Calculated properties

- ZrHfS$_{6}$ in Pm: LDA (remark: doubtful: it includes the strain energy of another functional's geometry) ΔE$_{mix}$ vs. P21/m HfS$_{3}$ and P21/m ZrS$_{3}$ 0.324 meV per atom